Calculations on strontium nickel iodide (Sr₂NiI) (P2₁/m) with HSE06 hybrid DFT yield a density of electronic states g(E) within roughly 0.2 eV on either side of the Fermi level of 0.283 states/eV per atom.